Computed values

Within r2SCAN on HSE06 geometries, an Y-for-Sn substitution in tetragonal rutile SnO₂ (charge 0, spin 1/2, about Cs symmetry, nucleus: Sn with 6 O at 1.99 to 2.14 Å, 2.14 Å from the atom with the most spin) is found to have a net spin on the atom (in its Voronoi cell) of -0.007 electrons.
Within ωB97X-D3(BJ), the gas-phase abstraction Ru(C2H5)Cp(CO)2 + F → Ru(C2H4)Cp(CO)2 + HF is found to have a Hirshfeld charge on the Ru in the first product of 0.32 e, a F-H distance (new bond in the second product) of 0.93 Å, a F-H Mayer bond order (new bond in the second product) of 0.97 and a Hirshfeld charge on the F in the second product of -0.22 e.
Within r2SCAN+rVV10//rev-vdW-DF2, HCHO/Ir(111) precovered with hfac at a density of 1.9 nm⁻² (1.61 nm² cell, hfac: hexafluoroacetylacetonate) (remark: the same calculation in rev-vdW-DF2 missed its lab check on clean surfaces) is found to have an adsorption energy (negative if bound) of -1.31 eV.
The reaction Si-Si + HBr → Si-Br + H-Si of one molecule with one Si-Si bond in amorphous SiC:H dielectric whose H atomic fraction is 42% (represented by Si₄₀C₄₄H₆₀) (lowest located in a site search for this bond type) was studied in PBE0-D3(BJ) on r2SCAN+rVV10 geometries (remark: the same calculation in r2SCAN+rVV10 missed its lab check on reaction energies; the glass is a bond-switching model), where its reaction energy (from the free gas and the empty glass, negative if favourable) equals -0.50 eV.
the gas-phase protolysis SiH2I2 + CH3CH2OH → SiHI2OCH2CH3 + H2 was studied in transition-state theory with Eckart tunneling on PW6B95-D3(BJ)//ωB97X-D3(BJ) (remark: the same calculation in ωB97M-V missed its lab check on rates), where its log10 of the rate constant in cm³ molecule⁻¹ s⁻¹ (100 °C, high-pressure limit) equals -29.6, its log10 of the rate constant in cm³ molecule⁻¹ s⁻¹ (200 °C, high-pressure limit) equals -26.7, its log10 of the rate constant in cm³ molecule⁻¹ s⁻¹ (300 °C, high-pressure limit) equals -24.7 and its log10 of the rate constant in cm³ molecule⁻¹ s⁻¹ (400 °C, high-pressure limit) equals -23.2.
Within rev-vdW-DF2, an ordered monolayer of the sulfonic acid C4H10O3S (R-SO3H → RSO3* + H*, R = butyl, H* on a surface anion) on bare (001) surface of the monoclinic polymorph of ZrO₂ (packing density 3.73 molecules/nm², 1 per supercell) (remark: this kind of calculation missed its lab check; such changes were mostly too negative; the surface may rebuild to a lower form) is found to have a change in work function on coating (the step in the vacuum level, with no band bending) of -0.88 eV.
Within PBEsol on HSE06 geometries, Be on Ga's site next to Ge on Ga's site in beta-Ga2O3 [C2/m] (charge +1, spin 1/2, on the Ga site with 4 O at a mean 1.84 Å and the Ga site with 4 O at a mean 1.84 Å, about C1 symmetry, nucleus: Ga with 4 O at 1.84 to 1.87 Å, 3.35 Å from the atom with the most spin) (remark: the isotropic part lacks core polarization) is found to have an isotropic ⁶⁹Ga hyperfine coupling a of -13.8 MHz and an axial ⁶⁹Ga hyperfine coupling b (A∥ = a + 2b) of 0.30 MHz.
a 4-atom Nb cluster on monolayer WS2 (unreacted with the surface) was studied in r2SCAN+rVV10 (remark: this method missed its lab check), where its energy of the heaped or upright form less the flat-lying form equals -0.80 eV.
Within r2SCAN ΔSCF, an O atom (neighbours Zn at 1.95 Å (which has 4 O), Zn at 2.00 Å (4 O), Ga at 2.04 Å (4 O), Zn at 2.05 Å (4 O); 2.57 Å from the defect) at interstitial H (charge -1; as H on metal; nearest metals Ga at 1.7 Å, Zn at 1.7 Å, Ga at 2.6 Å, Zn at 2.9 Å and Zn at 3.3 Å) in amorphous gallium zinc oxide with an atomic Ga:Zn ratio of 1:2 (remark: not checked against measurements; a learned potential made the glass; usually not the lowest form at this charge; without the cell's charged background, about 0.2 eV higher per unit of positive charge) is found to have a core-level O 1s binding-energy shift (relative to its element's mean in the defect-free film) of -0.01 eV.
Within HSE06, Sn on Hf's site in HfSiO4 [I41/amd] (charge -1, spin 1/2, about D2d symmetry, nucleus: O with 1 Si at 1.61 Å, 1 Hf at 2.08 Å and 1 Sn at 2.39 Å, 2.39 Å from the atom with the most spin, mean of 4 alike) (remark: this charge is never the stable one) is found to have a principal ¹⁷O hyperfine value (smallest in size) of -20.8 MHz, a principal ¹⁷O hyperfine value (middle in size) of -20.9 MHz, a principal ¹⁷O hyperfine value (largest in size) of -40.0 MHz and a core-polarization part of the isotropic ¹⁷O hyperfine coupling of 4.68 MHz.
The reaction O-H* + AlMe2(OiPr) → O-AlMe(OiPr)* + CH4 (first ligand exchange) on hydroxylated wurtzite ZnO(0001), with 5.6 bridging OH per nm² (1.08 nm² cell) was studied in transition-state theory on rev-vdW-DF2//r2SCAN+rVV10 (remark: r2SCAN+rVV10 missed its lab check on barriers; the polar slab has an unscreened field), where its log10 of the rate constant of crossing the barrier in s⁻¹ (from an intermediate, 100 °C) equals 0.5, its log10 of the rate constant of crossing the barrier in s⁻¹ (from an intermediate, 200 °C) equals 3.1, its log10 of the rate constant of crossing the barrier in s⁻¹ (from an intermediate, 300 °C) equals 4.8 and its log10 of the rate constant of crossing the barrier in s⁻¹ (from an intermediate, 400 °C) equals 6.0.
B on C's site next to Cl on C's site in 4H-SiC [P63mc] (4H polytype, charge +1, spin 1/2, on the hexagonal site of C and the quasi-cubic site of C, about Cs symmetry, nucleus: C with 4 Si at 1.88 to 1.89 Å, 4.36 Å from the atom with the most spin, mean of 2 alike) was studied in PBEsol on HSE06 geometries, where its isotropic ¹³C hyperfine coupling a equals 24.5 MHz, its axial ¹³C hyperfine coupling b (A∥ = a + 2b) equals 1.27 MHz and its net spin on the atom (in its Voronoi cell) equals 0.015 electrons.
An ordered monolayer of the amine C4H11N (R-NH2 → RNH2*, R = butyl) on bare Pt(111) (5 molecules per nm², 1 per cell) was studied in optB88-vdW on rev-vdW-DF2 geometries (remark: this kind of calculation missed its lab check; such changes were mostly too negative; noisy by about 0.05 eV), where its change in work function on coating equals -3.64 eV.
the intermediate for Al-N bond breaking in AlN wet etching by aqueous F⁻ (cluster model Al(OH)F(H₂O)-NHAl(OH)₂(H₂O)) (3 further explicit waters, etchant at 1 mol/L, a path on which the metal first binds the new group; at this point: with the bond whole and a new group other than water on the metal) was studied in B3LYP-D4/C-PCM, where its Al-N distance (bond to the leaving group) equals 1.934 Å.
Within r2SCAN with HSE06 band edges, interstitial C in antiferroelectric PbZrO₃ (remark: a lower state may be missing) is found to have a zero phonon line (hole capture at charge -2) of 2.47 eV, a relaxation energy (hole capture at charge -2) of 0.75 eV, a mean phonon energy (hole capture at charge -2) of 64 meV, a lower bound on the Huang Rhys factor (hole capture at charge -2) of 11.7, a classical barrier to nonradiative capture (hole capture at charge -2) of 0.99 eV and an emission width at 300 K (hole capture at charge -2) of 0.56 eV.
Within r2SCAN, an O atom (bonded to 1 In and 2 Ga; 3.06 Å from the defect) at an O vacancy holding two H (charge 0; as two H on metals; the missing O was bonded to 1 Ga and 3 Zn; nearest metals Zn at 1.7 Å, Zn at 2.0 Å, Ga at 2.3 Å, Zn at 2.9 Å and Ga at 3.2 Å) in a-In–Ga–Zn–O with cation ratio In:Ga:Zn = 1:3:2 (remark: not checked against measurements; a learned potential made the glass; with the core hole its sign may differ) is found to have an initial-state O 1s binding-energy shift (relative to its element's mean in the defect-free film) of -0.41 eV and an initial-state O 1s binding-energy shift (relative to the same atom without the defect) of -0.90 eV.
Within r2SCAN, an O atom (bonded to 2 In and 1 Ga; 2.68 Å from the defect) at an O vacancy holding two H (charge 0; as two H on metals; the missing O was bonded to 4 In; nearest metals In at 2.2 Å, In at 2.2 Å, In at 2.3 Å, In at 2.4 Å and Ga at 3.7 Å) in amorphous indium gallium oxide with an atomic In:Ga ratio of 2:1 (remark: such values missed their lab check; a learned potential made the glass) is found to have a quadrupole coupling C_Q of ¹⁷O of 5.65 MHz and a field-gradient asymmetry η of 0.66.
Ag(111)-supported Sb5 cluster (no reaction with the surface) was studied in RPBE (remark: the same calculation in r2SCAN+rVV10 missed its lab check), where its energy of the heaped or upright form less the flat-lying form equals 0.67 eV.
Within HSE06 at r2SCAN's lattice, a Mg-for-B substitution complexed with interstitial H in cubic BN (charge state 0, approximately C_3v symmetry) is found to have a bond length H-N (at the defect) of 0.993 Å and a distance H···N (to the nearest acceptor that the defect's H faces) of 1.708 Å.
An In atom (bonded to 6 O; 3.84 Å from the defect) at an O vacancy (charge +2; the missing O was bonded to 2 In and 2 Zn; nearest metals Zn at 2.3 Å, In at 2.4 Å, In at 2.4 Å, Zn at 2.7 Å and In at 3.8 Å) in amorphous indium zinc oxide with an atomic In:Zn ratio of 5:1 was studied in HSE06 on r2SCAN geometries (remark: such values missed their lab check, which had only other elements; a learned potential made the glass), where its quadrupole coupling C_Q of ¹¹⁵In equals 188 MHz.
Within LDA on r2SCAN+rVV10 geometries, a free-standing (001) film of 6 cation layers cut from antipolar orthorhombic (Pbca) HfO2 (indexed on a 10.0 × 5.2 × 5.0 Å cell, bare, doped with 1 Al for Hf and 1 interstitial H per 52 Å² cell, dopants in the outermost cation layer) (remark: the same calculation in r2SCAN+rVV10 missed its lab check) is found to have a segregation energy from the film's middle (negative if favorable) of -2.048 eV per Al.
Within ωB97M-V//ωB97X-D3(BJ), the gas-phase protolysis WCl6 + HBr → WBrCl5 + HCl is found to have a Eckart tunneling factor at the highest transition state (100 °C) of 1.1, a Eckart tunneling factor at the highest transition state (200 °C) of 1.1, a Eckart tunneling factor at the highest transition state (300 °C) of 1 and a Eckart tunneling factor at the highest transition state (400 °C) of 1.
A Be-for-Ga substitution complexed with a Ca-for-Ga substitution in hexagonal GaN (overall spin moment 0 μB when the defect charge is 0, 1 μB when it is -1) was studied in r2SCAN (remark: this method missed its lab check), where its transition level above valence band (0/-1) equals 0.09 eV and its transition level below conduction band (0/-1) equals 2.28 eV.
an S vacancy with added H near the interface of amorphous SiO2 on monolayer MoS2 (1.5 Å into the monolayer MoS2 from interface 1) was studied in HSE06+D3(BJ) (remark: one site in one model), where its net spin moment (charge state -2) equals 1 μB, its length of the H atom's shortest bond, to Mo (charge state -2) equals 1.889 Å, its intrinsic atomic orbital (IAO) charge of the H atom (charge state -2) equals -0.18 e and its largest Hirshfeld spin of one atom, on Mo (charge state -2) equals 0.67 μB.